Compound; Symmetry; Case; Method; Remark; Substitution energy [eV]
ZnAl2; P-3m1, No. 164; point defect Si_Al (next to 12 Al), 1 out of 16; DFT (PBEsol); -; 0.26
TiGeSi; F222, No. 22; point defect Al_Ge, 1 out of 12; DFT (PBE); -; 0.03
Be3ZnO4; Amm2, No. 38; point defect N_O (next to 4 Be), 1 out of 16; SevenNet-0 (machine-learned potential); -; 4.83
γ-gallium selenide; R3m, No. 160; point defect As_Se (site 1 of 2), doped at 1 in 14, biaxially strained by -1% in the (0001) plane; PBE+D3(BJ); -; 1.49
InGa2Al3N6; P3m1, No. 156; point defect Cd_Ga (site 2 of 2), 1 out of 6; DFT-LDA; doubtful: it includes the strain energy of another functional's geometry; 3.71
AlBN2; Pmc21; Zn on the B site, 1 in every 16 substituted; r2SCAN meta-GGA; -; 3.60
HfNb2CN2; P-3m1, No. 164; point defect B_C, 1 out of 4; SevenNet-l3i5 (machine-learned potential); -; 0.09
In2Al3P4As; Cm, No. 8; point defect Hf_In, 1 out of 6; MACE-MPA-0 (machine-learned potential); -; -0.16
HfSn4S7Se3; P1, No. 1; point defect P_Se (site 1 of 3), 1 out of 6; PET-OMat-S+D3(BJ) (machine-learned potential); -; 1.65
Mg3CdZn2O6; P3m1, No. 156; point defect F_O (site 4 of 6), 1 out of 18; SevenNet-l3i5 (machine-learned potential); -; -0.39
RuCuAl4; R-3m; Sn substituting for Al (10-fold site), 1 in 16; r2SCAN meta-GGA; doubtful: it includes the strain energy of another functional's geometry; 0.51
Sc2InN3; P-3m1, No. 164; point defect C_N (next to 6 Sc), 1 out of 12; MACE-MPA-0 (machine-learned potential); -; 3.03
zirconium carbosulfide MAX phase; -; point defect N_S, 1 out of 8; DFT-LDA; doubtful: it includes the strain energy of another functional's geometry; 1.44
TaNb2C3; Immm, No. 71; point defect Bi_Ta, +2% biaxial strain in the (001) plane (cubic {110}), 1 in 5 substituted; DFT (PBE); doubtful: it includes the strain energy of another functional's geometry; 7.22
Si3GeO8; Cmmm, No. 65; point defect Ga_Si (site 2 of 2), 1 out of 6; DFT (PBE); -; 4.23
Sn2GeSiO8; Cmm2, No. 35; point defect Al_Sn (site 2 of 2), 1 out of 4; DFT-LDA; -; -2.52
NaCl (sodium chloride); -; point defect S_Cl, 1 out of 16; r2SCAN meta-GGA; -; 3.77
InAlN2; Cm, No. 8; point defect C_N (next to 3 Al and 1 In), (10-10) biaxial strain ε∥ = +1% (ordered-cell indexing), 1 of 16 sublattice sites; PBEsol+D3; doubtful: it includes the strain energy of another functional's geometry; 4.30
TaNb3Sb4; Cm, No. 8; point defect Mo_Nb (site 2 of 4), 1 out of 12; DFT (PBE); -; 0.92
In4Se3S; P3m1, No. 156; point defect As_Se (site 1 of 3), 1 out of 12; DFT-LDA; doubtful: it includes the strain energy of another functional's geometry; 1.53
beta-silicon nitride; -; point defect C_N (site 1 of 2), 1 out of 24; DFT-LDA; doubtful: it includes the strain energy of another functional's geometry; 4.32
Hf2TiSnO8; P2, No. 3; point defect H_O (site 4 of 4), 1 out of 32; SevenNet-0 (machine-learned potential); -; 3.89
marcasite-type ruthenium diarsenide; -; point defect Ir_Ru, 1 out of 8; r2SCAN meta-GGA; doubtful: it includes the strain energy of another functional's geometry; 0.12
Hf2MoSiC4; P3m1, No. 156; point defect Sb_Hf (site 1 of 2), 1 out of 8; PET-OMat-S (machine-learned potential); -; 3.81
WTi3C4; R-3m, No. 166; point defect Ta_Ti (site 2 of 2), 1 out of 12; DFT (PBE); -; 0.16
HfNbAlC; P-3m1, No. 164; point defect P_C (next to 6 Nb), 1 out of 8; DFT (PBEsol); doubtful: it includes the strain energy of another functional's geometry; 0.93
hcp cadmium; -; point defect Al_Cd, 1 out of 36; r2SCAN meta-GGA; doubtful: it includes the strain energy of another functional's geometry; 0.57
Bi2TeI; R-3m; As substituting for Te, 1 in 8; r2SCAN+D3(BJ)-ATM; doubtful; 0.64
Ti7Nb3Si6; P-62m, No. 189; point defect Zr_Ti (15-fold site), 1 out of 14; PET-OMat-S (machine-learned potential); -; -0.15
Al6P2AsSb3; Pmm2, No. 25; point defect Cd_Al (site 5 of 6), 1 out of 24; PW91; doubtful: it includes the strain energy of another functional's geometry; 0.82
Na7Al3O8; P-1, No. 2; point defect Si_Al (site 2 of 3), 1 out of 6; SevenNet-0+D3(BJ) (machine-learned potential); -; 0.21
LiAsF6 (lithium hexafluoroarsenate); R-3, No. 148; point defect Sn_As, 1 out of 4; r2SCAN meta-GGA; doubtful: two programs disagree under PBEsol; 1.90